We ran SCAN+rVV10 on the Ni-Cu-Al compound NiCuAl2 (P4/mmm, #123) and found that its DOS near EF (about ±0.2 eV) is 0.226 states/eV per atom and its mean Fermi speed is 9.311 10⁵ m/s.